DFT results

compound, symmetry, functional, absorption of a small sphere in water (400 to 700 nm) [μm²/μm³], absorption of a small sphere in water (700 to 1350 nm) [μm²/μm³]
Zr2Ta2Ru, I4/mmm, r²SCAN, 13, 5.0